Calculated properties

Crystal, Space group, System, Functional, Remark, Result
gas-phase dissociative electron attachment e⁻ + Mg(EtCp)F → Mg(EtCp)⁻ + F, -, -, B2GP-PLYP-D3(BJ)//ωB97X-D3(BJ), not checked against measurements, thermochemical onset at 0 K 5.07 eV
reaction Ti(N(CH3)2)2Cl* → Ti(N(CH3)2)Cl* + N(CH3)2* on Si/Ti-terminated Ti5Si3(0001), -, -, r2SCAN+rVV10//rev-vdW-DF2, "the same calculation in rev-vdW-DF2 missed its lab check; run without spin, with rev-vdW-DF2's change with spin added; the program warned about an electronic state", activation energy from the adsorbed reactant 0.64 eV
amorphous In-Zn-O with In:Zn = 1:3, -, "O atom (bonded to 1 In and 3 Zn; 3.67 Å from the defect) at interstitial H (charge +1; as a hydroxyl; nearest metals Zn at 2.4 Å, Zn at 2.4 Å, Zn at 2.5 Å, Zn at 2.5 Å and In at 3.0 Å)", r²SCAN, "not checked against measurements; a learned potential made the glass; includes a lasting rearrangement of the glass; without the cell's charged background, about 0.2 eV higher per unit of positive charge; with the core hole its sign may differ", "ΔE_B(O 1s, initial state) with respect to the pristine-film O average 0.29 eV; O 1s binding energy shift in the initial-state approximation, relative to the same atom without the defect 0.16 eV"
vanadium nitride, "P-6m2, hexagonal", interstitial Be (Be_i) diffusion, optB86b-vdW on r2SCAN geometries, not checked against measurements, "migration energy for three-dimensional diffusion 4.92 eV; formation energy of the highest transition state for Be migration, referenced to bulk Be 6.82 eV"